DFT results

| Formula | Symmetry | System | Theory | Work function φ [eV] |
|---|---|---|---|---|
| Ti2NbAl3(11-20) | P-3m1 | t_film = 4.5 Å | DFT-r2SCAN | 4.11 |
| Zr2Mo3Ge4 | P21/c | (100) surface, 12.8 Å film | r2SCAN+SOC | 4.49 |
| CaTaGe(101) | P4/nmm | t_film = 7.2 Å | DFT (LDA) | 2.76 |
| HfTaCN(11-20) | R-3m | t_film = 6.3 Å | DFT-r2SCAN | 3.57 |
| WIr8(001) | I4/mmm | t_film = 7.7 Å | r2SCAN+SOC | 5.38 |
| Zr2C | - | thin (001)-oriented layer, slab thickness of about 9 Å | DFT-PBEsol | 3.55 |
| PtCu5Zn6(001) | Immm | t_film = 5.7 Å | DFT-r2SCAN | 4.56 |
| ordered Hf0.5Ti0.5Ni | - | thin (11-20)-oriented layer, thickness ≈ 8 Å, indices referred to the ordered cell, Pt substituted for the outermost Ni | DFT-PBEsol | 4.23 |